scalar-relativistic Hartree-Fock run on system of two uncharged Cl atoms in free space, lowest-lying state found, measured from the free-atom dissociation limit (remark: not checked against measurements) finished: two-body interaction energy at 1 Å separation = 80.94 eV, two-body interaction energy at 1.1 Å separation = 50.13 eV, two-body interaction energy at 1.2 Å separation = 30.44 eV, two-body interaction energy at 1.3 Å separation = 18.00 eV, two-body interaction energy at 1.4 Å separation = 10.18 eV, two-body interaction energy at 1.5 Å separation = 5.312 eV
rev-vdW-DF2 run on atomic Al adsorbed on Al/Co-terminated CoAl(110), supercell area of 0.91 nm² (remark: not checked against measurements) finished: mean formation energy per adsorbate under Al-rich conditions (μ_Al of the bulk solid) at 14.3 nm⁻² = -0.50 eV, mean formation energy per adsorbate under Al-rich conditions (μ_Al of the bulk solid) at 15.4 nm⁻² = -0.44 eV
RPBE//r²SCAN+rVV10 run on α-cristobalite SiO2(101) with 4.9 single Si-OH groups per nm², reaction O-Hf(NEtMe)3* + MeOH → O-Hf(NEtMe)2(OMe)* + HNEtMe (co-reactant's ligand exchange; following O-H* + Hf(NEtMe)4 → O-Hf(NEtMe)3* + HNEtMe; the grafted Hf is bonded to one O and one OH of the surface), 1.63 nm² supercell (remark: not checked against measurements) finished: precursor-state adsorption energy before reaction (negative = bound) = -0.08 eV, E(separated products) − E(separated reactants) = -1.07 eV, energy of the separated products relative to the separated reactants, at the best site found = -1.08 eV, reaction energy excluding product desorption (separated reactants to adsorbed products) = -0.36 eV, energy of desorption of the gaseous product = -0.71 eV
RPBE//r²SCAN+rVV10 run on hydroxylated β-Ga2O3(010), with 5.8 terminal OH and 5.8 bridging OH per nm², reaction O-H* + InEt3 → O-InEt2* + C2H6 (first ligand exchange), 1.37 nm² cell (remark: r2SCAN+rVV10 missed its lab check on barriers) finished: activation energy from the adsorbed state = 0.62 eV, ETS − E(separated reactants) = 1.07 eV, reverse reaction barrier relative to the adsorbed product state = 1.78 eV, overall reaction barrier, maximum energy rise from any state to a subsequent state, including product desorption = 1.07 eV
r²SCAN+rVV10 run on CO2 on the bare tungsten (110) surface, molecular adsorbate, areal density 0.88 nm⁻² (remark: this method missed its lab check; at best metastable, as a reacted form is lower in r2SCAN+rVV10) finished: ΔE_ads (negative means binding) = -1.86 eV
transition-state theory on HSE06-D3(BJ)//r²SCAN+rVV10 (no better than guessing on published processes) run on amorphous MoO3 with 4.1 OH per nm² (a model of molybdenum's native oxide) versus amorphous SiO2 with 4.1 OH per nm², initial uptake of tetrakis(dimethylamido)molybdenum with no inhibitor, precursor at 10 Pa (remark: r2SCAN+rVV10 missed its lab check on sticking probabilities; first steps on ideal surfaces, not a film's selectivity; one patch of a glass that a learned potential made; the slab has a lower form; this approach missed its lab check on selectivity; uptake on SiO2 may be too high; uptake on oxidised Mo may be too high) finished: log10 of the uptake rate on oxidised Mo over that on SiO2 at 150 °C = 0.0, log10 of the uptake rate on oxidised Mo over that on SiO2 at 250 °C = 0.0, log10 of the uptake rate on oxidised Mo over that on SiO2 at 350 °C = 0.0
r²SCAN+rVV10 run on bare Cu(111), reaction EtI → C2H4I* + H* (by C-H scission; EtI = iodoethane), 0.88 nm² cell (remark: not checked against measurements) finished: reaction energy to the adsorbed products relative to the separated reactants (annealed surface) = -0.34 eV
scalar-relativistic r²SCAN run on an isolated pair of neutral Ti and Sb atoms, lowest electronic state found, spin-unrestricted finished: spin-squared expectation value ⟨S²⟩ at 0.6 Å = 0.76, spin-squared expectation value ⟨S²⟩ at 0.7 Å = 0.76, spin-squared expectation value ⟨S²⟩ at 0.8 Å = 0.76, spin-squared expectation value ⟨S²⟩ at 0.9 Å = 0.77, spin-squared expectation value ⟨S²⟩ at 1 Å = 0.75, spin-squared expectation value ⟨S²⟩ at 1.1 Å = 0.76
LAK on r²SCAN geometries run on a-InGaZnO4 cooled at a rate of 3 × 10¹² K/s, O atom (bonded to 2 In and 1 Zn; 3.45 Å from the defect) at an O vacancy (charge +2; the missing O was bonded to 1 In, 1 Ga and 2 Zn; nearest metals Zn at 2.1 Å, Zn at 2.3 Å, In at 2.5 Å, Zn at 3.0 Å and Ga at 3.1 Å) (remark: such values missed their lab check; a learned potential made the glass; includes a lasting rearrangement of the glass) finished: oxygen-17 quadrupolar coupling C_Q = 4.58 MHz
HSE06 on r²SCAN+rVV10 geometries run on polar orthorhombic (Pca21) HfO2 with Sr on 3.12% of the cation sites and compensating vacancies on 1.56% of the O sites, (001) epitaxial film, biaxial strain of -3%, alloy modelled by one Hf31SrO63 SQS, spatially uniform switching where the spacer layers turn polar and the polar layers turn into spacers (remark: not checked against measurements) finished: energy barrier to polarisation reversal, ΔEb = 82.4 meV per formula unit
r²SCAN+rVV10 run on Y-doped wurtzite Al0.75Sc0.25N with Y on 16.7% of cation sites, (0001) film, -2% epitaxial strain, one Al28Sc12Y8N48 SQS supercell (remark: not checked against measurements) finished: cell parameter a = 3.284 Å, c-axis lattice constant = 5.188 Å
DFT (PBEsol) run on TiO2 in the rutile structure with Al on 2 of the Ti sites and 1 O site left vacant in 8 formula units, lowest-energy configuration found, (110) film coherently strained to RuO2, space group Cm, ideal rutile axes with a ≤ b, single domain at 0 K and constant strain (remark: the same calculation in r2SCAN+rVV10 missed its lab check; the cell is polar, so this may be a frozen ferroelectric's response; r2SCAN+rVV10 missed a lab check of how strain shifts anatase's soft mode; undoped rutile TiO2 comes out much too soft) finished: induced polarization along the film normal at E = 1 MV/cm (softer bias polarity) = 2.69 μC/cm², volumetric energy storage density (ESD) at 1 MV/cm across the film thickness in the softer bias polarity = 1.36 J/cm³
r2SCAN meta-GGA run on amorphous InGaZnO_x (In/Ga/Zn molar ratio 3/2/1), O atom (bonded to 3 In and 1 Ga; 2.65 Å from the defect) at interstitial H (charge -1; as H on metal; nearest metals In at 1.9 Å, In at 2.0 Å, Ga at 2.8 Å, Ga at 3.0 Å and In at 3.5 Å) (remark: such values missed their lab check; a learned potential made the glass; the structure isn't a minimum in HSE06; usually not the lowest form at this charge) finished: oxygen-17 quadrupolar coupling C_Q = -1.91 MHz, asymmetry parameter of the nuclear quadrupole interaction = 0.67
rev-vdW-DF2 run on atomic H adsorbed on Mo(110) precovered with 7.1 F per nm², 1.12 nm² cell finished: Bader net charge Q_ads = -0.37 e, ΔΦ_ads = 0.03 eV, highest harmonic vibrational frequency of the adsorbate = 1474 cm^-1
r²SCAN with semicore states run on indium zinc oxide (amorphous, 1 In per 5 Zn), O atom (bonded to 5 Zn at 2.04 to 2.13 Å), quenched structure 1, no defects (remark: such values missed their lab check; a learned potential made the glass) finished: oxygen-17 quadrupolar coupling C_Q = 1.34 MHz
LAK on r²SCAN geometries run on amorphous In-Ga-Zn oxide (In:Ga:Zn = 1:1:2), In atom (bonded to 5 O; 3.82 Å from the defect) at an O vacancy (charge 0; the missing O was bonded to 1 Ga and 2 Zn; nearest metals Ga at 1.5 Å, Zn at 1.6 Å, Zn at 1.7 Å, Zn at 3.2 Å and Ga at 3.3 Å) (remark: such values missed their lab check, which had only other elements; a learned potential made the glass) finished: ¹¹⁵In quadrupolar coupling constant C_Q = -273 MHz